compound & case & method & remark & result \\
\hline
the reaction RuOF2* → RuF2* + O* on Ru(0001) & - & rev-vdW-DF2 & this method missed its lab check; further bonds break past the saddle & forward barrier E$_a$,fwd, referenced to the adsorbed reactant 0.36 eV; apparent activation barrier, referenced to the gas-phase reactant -3.86 eV \\
reaction Ti(cyclo[CCHCHCHCH])* → Ti* + cyclo[CCHCHCHCH]* on Al-terminated γ-TiAl(110) & - & r2SCAN+rVV10//rev-vdW-DF2 & the same calculation in rev-vdW-DF2 missed its lab check; the energy of spin polarization is rev-vdW-DF2's; the slab's lower magnetic state isn't used & forward barrier E$_a$,fwd, referenced to the adsorbed reactant 2.40 eV \\
the reaction CH2NH* → CHNH* + H* on Al-terminated RuAl(100) & - & RPBE//rev-vdW-DF2 & - & forward barrier E$_a$,fwd, referenced to the adsorbed reactant 0.60 eV; apparent activation barrier, referenced to the gas-phase reactant -0.58 eV \\
cyclo[CH$_2$CH$_2$CH$_2$CH$_2$CH$_2$]* ⟶ cyclo[CH$_2$CH$_2$CH$_2$CH$_2$CH]* + H* on NiSi$_2$(111) with Si termination & - & optB88-vdW//rev-vdW-DF2 & the same calculation in rev-vdW-DF2 missed its lab check & forward barrier E$_a$,fwd, referenced to the adsorbed reactant 1.52 eV; apparent activation barrier, referenced to the gas-phase reactant 1.02 eV \\
the reaction CHCHO* → C2H2* + O* on Mo(110) & - & optB88-vdW//rev-vdW-DF2 & the same calculation in rev-vdW-DF2 missed its lab check & forward barrier E$_a$,fwd, referenced to the adsorbed reactant 0.09 eV \\
the reaction Al(C2H5)Cl2* → AlCl2* + C2H5* on Al/Co-terminated CoAl(110) & - & RPBE//rev-vdW-DF2 & - & forward barrier E$_a$,fwd, referenced to the adsorbed reactant 0.77 eV; apparent activation barrier, referenced to the gas-phase reactant 0.02 eV \\
reaction Zn(iPr-amd)* → Zn* + iPr-amd* on Cu(111) & iPr-amd: N,N'-diisopropylacetamidinate & optB88-vdW//rev-vdW-DF2 & the same calculation in rev-vdW-DF2 missed its lab check; the saddle has no imaginary mode on a rigid slab & forward barrier E$_a$,fwd, referenced to the adsorbed reactant 0.49 eV \\
the reaction Rh(hfac)(CO)2* → Rh(CF3C(O)CC(CF3)O)(CO)2* + H* on Rh(111) & hfac: hexafluoroacetylacetonate & optB88-vdW//rev-vdW-DF2 & the same calculation in rev-vdW-DF2 missed its lab check & forward barrier E$_a$,fwd, referenced to the adsorbed reactant 1.49 eV; apparent activation barrier, referenced to the gas-phase reactant -1.92 eV \\
splitting of adsorbed Ta(NH)I into adsorbed TaNI and one hydrogen adatom on the nitrogen-terminated (10$\bar{1}$1) plane of epsilon-phase TaN & - & RPBE//rev-vdW-DF2 & - & forward barrier E$_a$,fwd, referenced to the adsorbed reactant 0.99 eV \\
bond scission of adsorbed N(CH$_3$)$_3$ that gives CH$_3$N(CH$_2$)CH$_3$* and H* on iridium (111) & - & r2SCAN+rVV10//rev-vdW-DF2 & the same calculation in rev-vdW-DF2 missed its lab check & forward barrier E$_a$,fwd, referenced to the adsorbed reactant 0.73 eV; apparent activation barrier, referenced to the gas-phase reactant -0.99 eV \\
the reaction Ni(CH2CCH2)(Cp)* → Ni(Cp)* + CH2CCH2* on Ni-terminated δ-Ni2Si(100) (axes b < a < c) & - & rev-vdW-DF2 & this method missed its lab check & forward barrier E$_a$,fwd, referenced to the adsorbed reactant 0.31 eV \\
the reaction CH2NH* → CH2N* + H* on Mo/N-terminated β-Mo2N(001) & - & r2SCAN+rVV10//rev-vdW-DF2 & the same calculation in rev-vdW-DF2 missed its lab check & forward barrier E$_a$,fwd, referenced to the adsorbed reactant 1.31 eV; apparent activation barrier, referenced to the gas-phase reactant -1.40 eV \\